Simulation summary

[r2SCAN] C_i at the asymmetric 31° (-5 -3 4)/(-3 2 1) GB in θ-CuAl2, site ranked 13 of 95 by stability with a machine-learned interatomic potential (1 = most stable), 0.91 solute atoms/nm² (remark: not checked against measurements): segregation energy ΔE_seg from the energetically preferred site in bulk CuAl2 (negative = attractive) = 0.04 eV